Computed values

cubic Cs6TeSO8F2 in F-43m, no. 216, -1.5% biaxial strain parallel to (111) by r2SCAN meta-GGA => strain energy 1.956 meV atom⁻¹, direction-averaged in-plane stress σ_ip (positive for tension) -0.693 GPa
trigonal Si5Ge6C in P3m1, no. 156, uniaxial strain ∥ [0001]: -1.5% by DFT (PBEsol) => strain energy 2.525 meV atom⁻¹, uniaxial stress σ (positive in tension) -2.657 GPa
trigonal ordered GaTe0.5S0.5 in P-3m1, no. 164, uniaxial strain ∥ [1-100]: +0.8% by rev-vdW-DF2 => strain energy 0.238 meV atom⁻¹, uniaxial stress σ (positive in tension) 0.529 GPa
β-lithium phosphate, uniaxial strain ∥ [100]: -1% by mBEEF => strain energy 0.478 meV atom⁻¹, uniaxial stress σ (positive in tension) -1.155 GPa
D022 NbPd3 in I4/mmm, +3% biaxial strain in the (110) plane by PET-OMAD-S (machine-learned potential) => strain energy 28.89 meV atom⁻¹, direction-averaged in-plane stress σ_ip (positive for tension) 10.05 GPa
SiH3F in P21/c, +1.5% shear strain between [001] and [010] by r²SCAN+D3(BJ) => strain energy 0.030 meV atom⁻¹, shearing stress (τ) 0.055 GPa
tetragonal Mg2GeO4 (magnesium orthogermanate) in I-42d, no. 122, +3% biaxial (001) strain at constant perpendicular cell length by DFT (PBEsol) => strain energy 12.46 meV atom⁻¹, direction-averaged in-plane stress σ_ip (positive for tension) 5.629 GPa
carbon dioxide phase III, +0.75% biaxial strain parallel to (010) by rVV10 => strain energy 0.083 meV atom⁻¹, direction-averaged in-plane stress σ_ip (positive for tension) 0.117 GPa